Task: estimate the HSE06 result for Bi substituting for S in stannite Cu2HgGeS4 (I-42m) (1 in 16) (remark: doubtful: it includes the strain energy of another functional's geometry).
Answer: substitution energy E_sub 2.22 eV

Task: estimate the PBEsol result for Cd on the Al site (CdAl) (site 2 of 2) in tetragonal Al3GaN4 (P-4m2, tetragonal) (1/24 substitution).
Answer: substitution energy E_sub 5.79 eV

Task: estimate the MACE-MPA-0 (machine-learned potential) result for Bi on the Te site (Bi_Te) (next to 2 V and 1 Zr) in a sheet of V2ZrTe6 (1/18 substitution).
Answer: substitution energy E_sub 1.11 eV

Task: estimate the HSE06 result for Ti on the Nb site (TiNb) (site 1 of 2) in monoclinic Ni5Nb3Sb5 (C2, monoclinic) (1/6 substitution).
Answer: substitution energy E_sub -0.25 eV

Q: What does rVV10 give for Ge on the Te site (GeTe) in rhombohedral PtTe (R-3m, rhombohedral) (1/14 substitution) (remark: doubtful)?
A: The substitution energy E_sub is 0.32 eV.

Q: What does HSE06 give for As on the Te site (AsTe) (next to 2 Cd and 2 Zn) in monoclinic Zn2CdSeTe2 (Cm, monoclinic) (1/12 substitution) (remark: doubtful: it includes the strain energy of another functional's geometry)?
A: The substitution energy E_sub is 1.71 eV.

Task: estimate the r²SCAN result for Sb on the Ge site (SbGe) (site 3 of 3) in orthorhombic Pt3TaCa2Ge4 (C222, orthorhombic) (1/12 substitution).
Answer: substitution energy E_sub 0.20 eV

Q: What does r²SCAN give for C on the N site (C_N) (site 4 of 6) in monoclinic W4VTiN6 (Pm, monoclinic) (1/12 substitution)?
A: The substitution energy E_sub is 0.31 eV.

Task: estimate the WC result for Ge on the Ga site (GeGa) in tetragonal GaZn2 (I4/mmm, tetragonal) (1/9 substitution) (remark: doubtful: it includes the strain energy of another functional's geometry).
Answer: substitution energy E_sub 0.69 eV

Task: estimate the optB88-vdW result for Cd substituting for Ag in Sr6AgCu (P-31c) (1 in 4) (remark: doubtful: it includes the strain energy of another functional's geometry).
Answer: substitution energy E_sub 0.29 eV

Q: What does LDA give for Sb substituting for Se in HfPtS2Se2 (P-3m1) (1 in 8) (remark: doubtful: it includes the strain energy of another functional's geometry)?
A: The substitution energy E_sub is 0.96 eV.

Q: What does r²SCAN+SOC give for Sn on the Si site (SnSi) in tetragonal Pd5Y2Si2 (P4/mmm, tetragonal) (1/8 substitution) (remark: doubtful: it includes the strain energy of another functional's geometry)?
A: The substitution energy E_sub is 1.21 eV.

Q: What does r²SCAN+rVV10 give for Ni on the Pt site (NiPt) in tetragonal PtTa4 (I4/m, tetragonal) (1/5 substitution)?
A: The substitution energy E_sub is 1.66 eV.

Q: What does MACE-MPA-0 (machine-learned potential) give for K on the Cs site (KCs) in tetragonal Zn2Mg2CsAs3 (P-4m2, tetragonal) (1/4 substitution)?
A: The substitution energy E_sub is 0.18 eV.

Task: estimate the PBEsol result for Pd on the Al site (PdAl) in zinc-blende aluminum nitride (1/27 substitution).
Answer: substitution energy E_sub 6.87 eV

Task: estimate the HSE06+D3(BJ) result for Br on the Cl site (BrCl) in monoclinic SrH4O2Cl2 (C2/c, monoclinic) (1/8 substitution) (remark: doubtful: it includes the strain energy of another functional's geometry).
Answer: substitution energy E_sub 0.36 eV